Calculated properties

* tetragonal Pb4S2SeTe [P4mm, no. 99], Sb at the Te position, substituted fraction x = 1/4: hybrid DFT (HSE06) (remark: doubtful) total magnetic moment per cell 0.000 Bohr magnetons, maximum site-projected spin moment 0.000 Bohr magnetons
* triclinic FeGe5N6O3 [P1, no. 1], widely separated impurity pair: LDA+U total magnetic moment per cell 8 Bohr magnetons, maximum site-projected spin moment 3.675 Bohr magnetons